HSE predicts that the (100) surface of Ge3Si2C [I-4m2] (5.5 Å film, hydrogen-capped) has a calculated smallest direct gap of 1.209 eV.

r²SCAN predicts that Al3B2As5 [Imm2, orthorhombic] has a calculated smallest direct gap of 1.132 eV.

HSE predicts that a (010)-oriented surface of Ba3Mg2As4 [C2/m, monoclinic] (6.8 Å thick layer) (remark: doubtful: the gap is so narrow that the bands may be crossed or inverted) has a calculated smallest direct gap of 0.104 eV.

r²SCAN predicts that Ga2Se3 [C2/m] has a calculated smallest direct gap of 1.643 eV. When Ga2Se3 (α, sphalerite, F-43m) is measured, the smallest direct gap is 2.1 eV.